Computed values

[r2SCAN] Li1 S2 Y1 [R-3m, No. 166]: isochoric specific heat at 298 K = 0.574 J/(g K)
[r2SCAN+rVV10] Ca2 S4 Sn1 [Cmmm, No. 65]: isochoric specific heat at 298 K = 0.488 J/(g K)
[r2SCAN+rVV10] Mg1 Te2 Zn1 [P3m1, No. 156]: isochoric specific heat at 298 K = 0.275 J/(g K)
[r2SCAN] Mg5 N4 Zn1 [Pmmn, No. 59]: isochoric specific heat at 298 K = 0.779 J/(g K)
[r2SCAN+rVV10] As1 Br1 Cd3 I2 [Pm, No. 6]: isochoric specific heat at 298 K = 0.228 J/(g K)
[r2SCAN] O9 P2 Sn1 Sr2 [C2/c, No. 15]: isochoric specific heat at 298 K = 0.482 J/(g K)
[r2SCAN+U] Ba1 H2 Ni3 O10 V2 [R-3m, No. 166]: isochoric specific heat at 298 K = 0.535 J/(g K)
[r2SCAN+U] Co1 Nd2 O6 Pt1 [P21/c, No. 14]: isochoric specific heat at 298 K = 0.313 J/(g K)
[r2SCAN+rVV10] O3 Pb2 [Cmcm, No. 63]: isochoric specific heat at 298 K = 0.232 J/(g K)
[r2SCAN] Be2 Mg1 P2 [P-3m1, No. 164]: isochoric specific heat at 298 K = 0.954 J/(g K)
[r2SCAN+rVV10] Cs3 Na2 P3 Sn1 [Cmce, No. 64]: isochoric specific heat at 298 K = 0.326 J/(g K)
[r2SCAN+rVV10] C10H16O4S2 [P-1, No. 2]: isochoric specific heat at 298 K = 1.07 J/(g K)
[r2SCAN] KNO3 [R3m]: isochoric specific heat at 298 K = 0.830 J/(g K)
[r2SCAN] Ba1 F6 Pd1 Sr1 [Aea2, No. 41]: isochoric specific heat at 298 K = 0.448 J/(g K)
[r2SCAN+rVV10] Ga2TeSe2 [I41md]: isochoric specific heat at 298 K = 0.278 J/(g K)
[r2SCAN+rVV10] Cr1 Mn1 Rb2 S4 [Fddd, No. 70]: isochoric specific heat at 298 K = 0.448 J/(g K)